Computed values

Formula & Space group & Case & Method & Remark & Result & observed \\
\hline
CuCo₄InSe₈ & #216 & - & DFT-r2SCAN & - & bulk elastic modulus 93 GPa & - \\
Hg₂ZnO₃ & #36 & - & DFT-r2SCAN & - & calculated density 9.26 g/cm³; E_hull (compound itself excluded from the hull) 115 meV atom⁻¹; cohesive energy per atom 2.52 eV/atom; DOS at E_F 0.02 per eV per atom & - \\
Cd₈Te₇S & #111 & - & r²SCAN+rVV10 & - & V/N 33.5 Å³/atom & - \\
sulvanite-type copper vanadium telluride & - & (311) face & DFT-r2SCAN & may be polar & E_surf 0.53 J/m2 & - \\
cubic silver(I) oxide & - & - & DFT-r2SCAN & - & calculated density 7.15 g/cm³; E_hull (compound itself excluded from the hull) -10 meV atom⁻¹; cohesive energy per atom 3.01 eV/atom & density = 7.318 g/cm³ (cuprite type, from cell volume), cohesive energy = 2.92 eV per atom (heats of formation) \\
Ca₂PdGa₃ & #8 & - & DFT-r2SCAN & - & modulus of rigidity 34 GPa; Young's modulus of elasticity 88 GPa & - \\
CuZn₂AlS₄ & #121 & - & strained cells' stresses (r²SCAN) & - & longitudinal modulus M passed to AMSET 132 GPa & - \\
Y3NiZn3Ge2 & P-62m & - & DFT-r2SCAN & - & bulk elastic modulus 89 GPa & - \\
Sn₅Se₇ & #12 & - & DFT-r2SCAN & - & calculated density 5.74 g/cm³; E_hull (compound itself excluded from the hull) 29 meV atom⁻¹; cohesive energy per atom 3.24 eV/atom; DOS at E_F 0.17 per eV per atom & - \\
Mg₃SeS₂ & #9 & (010) face & DFT-r2SCAN & - & VBM depth below vacuum (semi-local functional) 6.75 eV; depth of the conduction band minimum below the vacuum level in semilocal DFT 3.01 eV & - \\
Ga₇AlO₁₂ & #2 & - & DFT-r2SCAN & - & V/N 10.3 Å³/atom & - \\
YNiSi & #129 & - & r²SCAN, with independent particles & - & imaginary refractive index k of the film at 365 nm 1.99; n (film, λ = 365 nm) 2.59 & - \\